{"compound": "α-cristobalite SiO2(101) with 4.9 single silanols per nm²", "system": "reaction O-H* + Cu(acac)2 → O-Cu(acac)* + Hacac (first ligand exchange), 1.63 nm² cell", "method": "r2SCAN+rVV10", "zero-point correction to the activation barrier (from the adsorbed state) [eV]": -0.04, "zero-point correction to the transition-state energy (relative to the separated reactants) [eV]": -0.04, "zero-point correction to the adsorption energy before reaction [eV]": 0.01, "zero-point correction to the reaction energy (from the separated reactants to the separated products) [eV]": 0.01}
{"compound": "gaseous TiF4(thf)", "system": "name: tetrafluoro(tetrahydrofuran)titanium", "method": "ωB97M-V//ωB97X-D3(BJ)", "O 2p share of the orbital emptied by vertical ionization [%]": 62, "H 1s share of the orbital emptied by vertical ionization [%]": 19, "C 2p share of the orbital emptied by vertical ionization [%]": 14, "root-mean-square radius of the orbital emptied by vertical ionization [Å]": 1.5}
{"compound": "bare Rh(111) surface", "system": "surface Rh atom (bonded to 9 Rh, and to Cl of the adsorbate; 0.1 Å above the adsorbate-free surface's top heavy atom) beside intact adsorbed HfCl4, coverage 1.01 per nm²", "method": "r2SCAN+rVV10", "shortest bond length Rh-Rh [Å]": 2.67, "longest bond length Rh-Rh [Å]": 2.73, "bond length Rh-Cl (to the adsorbate) [Å]": 2.41}
{"compound": "amorphous InGaZnO4 (cooled at 270 K/ps)", "system": "In atom (neighbours O at 2.00, 2.12, 2.13 and 2.18 Å; H at 1.93 Å; nearest metal Ga at 3.08 Å; 1.93 Å from the defect) at an O vacancy holding one H (charge 0; as H on metal; the missing O was bonded to 2 In and 1 Zn; nearest metals In at 1.8 Å, In at 2.0 Å, In at 2.6 Å, Ga at 3.2 Å and Ga at 3.3 Å)", "method": "LAK on r2SCAN geometries", "remark": "not checked against measurements; a learned potential made the glass; the isotropic part lacks core polarization; this form is never the stable one in HSE06", "isotropic ¹¹⁵In hyperfine coupling [MHz]": 131, "principal ¹¹⁵In hyperfine value (smallest in size) [MHz]": 122, "principal ¹¹⁵In hyperfine value (middle in size) [MHz]": 123, "principal ¹¹⁵In hyperfine value (largest in size) [MHz]": 147}
{"compound": "the gas-phase dissociative electron attachment e⁻ + RuH → Ru + H⁻", "method": "ωB97M-V//ωB97X-D3(BJ)", "remark": "not checked against measurements; an atom's spin-orbit lowering may be too small", "thermochemical threshold energy at 0 K [eV]": 1.97}
{"compound": "gas-phase reaction TiCp2(NMe2)2 → TiCp2(NMe2) + NMe2", "method": "a collision-limit estimate on ωB97M(2)//PBE0-D3(BJ)", "remark": "not checked against measurements", "log10 of an upper bound on the high-pressure rate constant in s⁻¹ (200 °C)": -1.7, "log10 of an upper bound on the high-pressure rate constant in s⁻¹ (300 °C)": 2.1, "log10 of an upper bound on the high-pressure rate constant in s⁻¹ (400 °C)": 4.7}
{"compound": "elementary step CH2CC* + O* → CHCC* + OH* on Mo(110)", "method": "harmonic transition-state theory on optB88-vdW//rev-vdW-DF2", "remark": "the same calculation in rev-vdW-DF2 missed its lab check on barriers", "log10 of the forward rate constant in s⁻¹ (200 °C, per site at unit coverages)": -2.1, "log10 of the forward rate constant in s⁻¹ (300 °C, per site at unit coverages)": 0.5, "log10 of the forward rate constant in s⁻¹ (400 °C, per site at unit coverages)": 2.3, "log10 of the backward rate constant in s⁻¹ (300 °C, per site at unit coverages)": 7.4}
{"compound": "hydroxylated monoclinic HfO2(-111) with terminal and bridging OH densities of 2.3 and 2.3 nm⁻² respectively", "system": "band of the skeletal bend at S bonded to C and two Hf (mixed with the skeletal bend at Hf bonded to six O and S; skeletal bend at CH2 bonded to C and S; one mode per cell) at the reacting site after the step OH* + EtSH → SEt* + H2O, 1.3 nm² cell", "method": "rev-vdW-DF2", "remark": "such values missed their lab check in r2SCAN+rVV10; the product may have lower forms", "harmonic wavenumber [cm-1]": 361}